DFT results

Formula & System & Functional & Remark & Result \\
\hline
Rh(111) with 1.0 Br per nm² on its terrace & etch step *Rh + *Br → RhBr(g) (the Rh is an adatom, and takes Br from the terrace), 0.99 nm² cell & r2SCAN+rVV10 & not checked against measurements; r2SCAN+rVV10's magnetism here may be an artefact & energy barrier from the start of the reaction path 0.19 eV; backward barrier from the adsorbed product state 0.15 eV \\
a 3-layer stack of GaS in AbbA BccB AbbA stacking & sites lettered from the bottom, anions in capitals & rev-vdW-DF2 with spin-orbit coupling & not checked against measurements & VB maximum position w.r.t. the vacuum above the slab (at 0.13 of the Γ→K segment) -5.983 eV; proportion of the valence-band-edge state localised in layer 1 from the bottom 24 %; proportion of the valence-band-edge state localised in layer 2 from the bottom 52 %; proportion of the valence-band-edge state localised in layer 3 from the bottom 24 %; vacuum-aligned CBM at the Gamma point (top-side vacuum reference) -4.141 eV; layer 1 character of the conduction-band minimum (bottom layer = 1) 30 % \\
amorphous WO3 with 4.1 OH per nm² (a model of tungsten's native oxide), carrying the product of O-H* + MoO2Cl2 → O-MoO2Cl* + HCl & reaction MoO2Cl* + H2 → MoHO2* + HCl, A = 1.46 nm² per cell & r2SCAN+rVV10 & one patch of a glass that a learned potential made; the precursor's own reaction is doubtful & bond distance of the new Mo-H bond in the final state 1.71 Å \\
4H-SiC & defect pair of interstitial O and an O substitutional on C (O_{i}–O_{C}), 4H polytype, charge +2, on the C site with 4 Si at 1.88 to 1.90 Å, atom: O with 1 C at 1.46 Å and 1 Si at 1.60 Å, part of the defect & r2SCAN ΔSCF & such values missed their lab check & O 1s XPS chemical shift vs. O on the C site (q = +2) -0.85 eV; initial-state contribution to the O 1s core-level shift relative to substitutional O on the C site in charge state +2 -1.55 eV; final-state contribution to the O 1s core-level shift relative to O on the C site in charge state +2 0.70 eV \\
Y atom inserted into amorphous InGaZnO4 & net charge +3, mean of the cells & HSE06 on r2SCAN geometries & not checked against measurements; a learned potential made the glass & energy barrier to migrate 10 Å from the most stable site 3.48 eV \\
layered hexagonal (held flat) GaN with Zn on 12.5% of the cation sites and Mo on 4.17% of the cation sites & stress-free, one quasi-random Ga40Zn6Mo2N48 cell & r2SCAN meta-GGA & not checked against measurements & cell parameter a 3.317 Å; c-axis lattice parameter 4.769 Å \\
self-trapped holes (a peroxide at charge +2) in amorphous InGaZnO4 (cooled at 3 K/ps) & on atoms within a few Å of an O site at the top of the valence band, originally bonded to Ga at 1.80 Å, Zn at 1.91 Å, Zn at 1.98 Å & HISS & a learned potential made the glass; not checked against measurements, and a related check on crystals missed; a single hole may be bound too weakly; one site in one model & U_eff -0.39 eV \\
single Mo atom on freestanding graphene with a double vacancy & adsorption geometry, 70-atom sheet under periodic boundary conditions & r2SCAN+rVV10 & - & work function on the adatom side of the sheet 4.15 eV \\